Computed values

Sn3GeSi8 (Cm), neutral Sn-on-Si antisite (site 4 of 8), 36-atom cell by PBEsol => calculated ε(lowest unoccupied) − ε(highest occupied) 0.000 eV
Na₄OBr₂ (I4/mmm), (001)-oriented surface, t_film = 14.5 Å by LDA => calculated band gap E_g 2.15 eV
MoGeSi (I4mm), (110) surface, 4.6 Å film by LDA => work function Φ 4.52 eV
Sn₂BiSb₃Te₈ (Pm), atomically thin sheet, 1L by rev-vdW-DF2 => IP 5.13 eV
Zr₂CS MAX phase, V_{Zr}⁰, periodic cell with 32 atoms by revPBE => electronic density of states near the Fermi level (within about 0.4 eV) 0.255 states/eV per atom
4Ha-NbSe₂, atomically thin sheet, 2L by PBE+D3(BJ) => mean nearest-neighbour distance 2.592 Å, thickness excluding van der Waals radii 9.498 Å, mean interlayer d-spacing 6.123 Å
MgCd₄ZnSe₆ (Pm), Te_{Se} (site 2 of 6), substitution level 1/12 by TPSS (remark: doubtful: it includes the strain energy of another functional's geometry) => energy of substitution 0.56 eV
Ga7AlN2P6 (Cm), C substituting for N (next to 3 Al and 1 Ga), 1 in 6 by PBE => lattice parameter a 6.433 Å, cell length b 3.715 Å, cell parameter along the c axis 24.72 Å, avg. dopant–NN distance (4 neighbors) 2.118 Å, volume change per atom 0.001 %
WMoSe2Te2 (P3m1), neutral Se vacancy (site 3 of 4), 36-atom cell, from the pure elements by PBEsol (remark: doubtful: it includes the strain energy of another functional's geometry) => E_f 3.39 eV
tetragonal BaFe2As2 (I4/mmm) by LDA => electronic density of states near the Fermi level (within about 0.4 eV) 0.745 states/eV per atom
Ge3Si (P-6m2), neutral H interstitial, 32-atom cell, Si-rich by LDA (remark: doubtful: it includes the strain energy of another functional's geometry) => E_f 1.15 eV
stannite-type Cu₂HgSiTe₄, In_{Hg}, substitution level 1/4 by PBEsol => calculated ε(lowest unoccupied) − ε(highest occupied) 0.000 eV
SrCaSTe (R3m) by PBE0@PBE => calculated band gap E_g 3.11 eV
fcc Zr, (001)-oriented surface, t_film = 9.1 Å by EAM (force field) => surface energy per unit area 1.37 J m⁻²; vs lab value: Zr (α (hcp), P63/mmc): mean surface energy = 1.9 J/m²
PdCoSi₄ (P4/mmm), Cu_{Pd}, substitution level 1/4 by PBEsol => electronic density of states near the Fermi level (within about 0.4 eV) 0.249 states/eV per atom
RuNiSi₄ (Cmmm), Ir_{Ru}, +3% biaxial strain in the (110) plane (cubic {100}), 1 in 4 substituted by PBE => electronic density of states near the Fermi level (within about 0.4 eV) 0.314 states/eV per atom
ZrSSe, Sb_{S} in a sheet, substitution level 1/12 by PBEsol (remark: doubtful) => energy of substitution 2.97 eV
NbW (Cmmm), (010) surface, 6.7 Å film by WC => electronic density of states near the Fermi level (within about 0.2 eV) 0.972 states/eV per atom
NiAl (P2₁3), (110)-oriented surface, t_film = 9.8 Å by PBEsol (remark: doubtful: it includes the strain energy of another functional's geometry) => surface energy per unit area 2.51 J m⁻²
CsSrBr₂Cl (Pm) by PBEsol => electron effective mass 0.37 m_0
PtRhCo₄Ni₂Al₈ (I4/mmm) by LDA (remark: doubtful: it includes the strain energy of another functional's geometry) => formation energy from the elements -0.75 eV atom⁻¹
Al4P2AsSb (R3m), Te substituting for Sb, 1 in 4 by PBE+D3 (remark: doubtful: it includes the strain energy of another functional's geometry) => energy of substitution 0.03 eV
Li₂AlGa₂As (P3m1), (112̄0)-oriented surface, t_film = 6.4 Å by PBEsol => mean nearest-neighbour distance 2.644 Å, slab thickness between the outermost nuclei 4.972 Å, minimum distance between any two atoms 2.558 Å
HfC (P6₃/mmc), (0001)-oriented surface, t_film = 4.6 Å by PBE => conduction band minimum below the vacuum level 2.85 eV
PdAu (P4/nmm), (100) surface, 8.6 Å film by PBE => surface energy per unit area 1.26 J m⁻²
TaNbN₂ (P6̄m2), (112̄0)-oriented surface, t_film = 4.4 Å by PET-OMat-S (machine-learned potential) => surface energy per unit area 2.18 J m⁻²
In₂AlGaN₄ (Pm) by LDA => calculated band gap E_g 1.04 eV
Ti₂PdZn (P4mm), (110)-oriented surface, t_film = 4.5 Å by PBE => work function Φ 4.20 eV
VCoSi (F4̄3m), (110)-oriented surface, t_film = 15.3 Å by PBE => surface energy per unit area 2.69 J m⁻²
NiGe, (010) slab, roughly 10 Å in thickness, outermost Ni sites occupied by Pt by PBE => work function Φ 4.86 eV
PdNi (Pmmn), (001) surface, 16.2 Å film by PBE => electronic density of states near the Fermi level (within about 0.2 eV) 1.690 states/eV per atom, spin polarization near the Fermi level -79.93 %, highest spin magnetic moment among all atomic sites 0.876 μ_B
Hf₂ZrNb₂S₁₀, Sb_{S} (site 6 of 10) in a sheet, dopant: Sb, 10% by RPBE => electronic density of states near the Fermi level (within about 0.4 eV) 0.331 states/eV per atom